arsenic interstitial at site 2 (4 Zr and 3 Si neighbours) in an amorphous Zr0.50Si0.50 contact layer on silicon (sample 2) by HSE06 with spin–orbit coupling -> energy of segregation from the bulk -1.26 eV, change in electron Schottky barrier height 0.188 eV
N-doped Co Σ19(331) grain boundary (interstitial site 1) by r2SCAN (VASP, cutoff ev: 450, mesh ang: 32) -> grain boundary segregation energy per defect -0.81 eV